Ga-Zn-O in the amorphous phase (Ga:Zn at. ratio 2:1), O atom (bonded to 2 Ga and 1 Zn; 3.23 Å from the defect) at interstitial H (charge +1; as a hydroxyl; nearest metals Zn at 2.4 Å, Ga at 2.5 Å, Ga at 2.8 Å, Ga at 2.8 Å and Ga at 2.9 Å) / LAK on r2SCAN geometries (remark: such values missed their lab check; a learned potential made the glass; includes a lasting rearrangement of the glass) / quadrupole coupling C_Q of ¹⁷O 4.64 MHz